Calculated properties

Formula & Space group & Theory & G-modulus [GPa] & Young's modulus [GPa] & Poisson ratio (ν) & ρ [g/cm³] & Bulk modulus B [GPa] & Elastic anisotropy index Aᵁ \\
\hline
tetragonal Ag8Cu4Ca & I4/mmm, tetragonal & DFT (r2SCAN) & 31.1 & 84.7 & 0.36 & 8.89 & 101 & 0.39 \\
Ba4Bi3MgO12 & Im-3m & DFT (r2SCAN) & 74.9 & 186 & 0.24 & 7.53 & 118 & 0.02 \\
triclinic C30H34Co2N4O8 & P-1, triclinic & r2SCAN+rVV10 & 7.4 & 19.5 & 0.32 & 1.68 & 16.3 & 1.8 \\
Ag2CdSiO4 & I-4 & DFT (r2SCAN) & 17.3 & 49.2 & 0.42 & 6.56 & 98.7 & 1.8 \\
monoclinic Ga3Pt2Sc2Si & Cm, monoclinic & DFT (r2SCAN) & 69.5 & 179 & 0.28 & 9.02 & 137 & 0.50 \\
tetragonal BiAu2Pd5 & I4/mmm, tetragonal & DFT (r2SCAN) & 34.8 & 97.1 & 0.40 & 14.2 & 155 & 0.96 \\
Y5AlTe4 & I4/m & r2SCAN+rVV10 & 36.0 & 90.6 & 0.26 & 5.65 & 62.1 & 1.5 \\
orthorhombic CoMnB3 & Cmcm, orthorhombic & DFT (r2SCAN) & 164 & 402 & 0.23 & 6.31 & 242 & 0.24 \\